Within HSE06, CsHgTlCl₆ (No. 149) is found to have a calculated widest gap in the density of states around EF of 3.348 eV and a calculated gap between the highest occupied and lowest unoccupied levels of 3.348 eV.
Within HSE06, an ordered Sc₀.₅In₀.₅N(010) slab (No. 26) (6.1 Å thick) is found to have a mean nearest-neighbour (NN) spacing of 2.042 Å, a film thickness (nucleus to nucleus) of 3.914 Å and a minimum interatomic distance of 2.025 Å.
an Ag₃Al(112̄0) slab (No. 187) (8.7 Å thick) was studied in PET-OMat-S (machine-learned potential), where its specific surface energy equals 0.89 J m⁻².
Within HSE06, a neutral Nb-on-Al antisite (next to 8 Al, 2 Mo and 2 Ta) in TaNbMoAl9 (Cm) (36-atom cell) is found to have a density of states N(E) averaged over approximately EF ± 0.4 eV of 0.202 states/eV per atom, a near-EF spin polarization of -1.28 %, a net spin magnetisation per cell of 0.953 Bohr magnetons and a highest spin magnetic moment among all atomic sites of 0.401 Bohr magnetons.
Within MACE-MPA-0 (machine-learned potential), Y₃Sc₃In₂N₈ (No. 10) is found to have a ΔHf of -1.28 eV per atom.
a Ta₄NbW(110) slab (No. 123) (9.2 Å thick) was studied in r²SCAN, where its specific surface energy equals 2.60 J m⁻².
Within HSE06+D3(BJ), an ultrathin sheet of Li₂HOCl (No. 99) (layer count 1) is found to have a calculated bandgap of 4.87 eV.
Sc₆SbSe₅ (No. 12) was studied in HSE12s, where its density of states N(E) averaged over approximately EF ± 0.4 eV equals 0.459 states/eV per atom.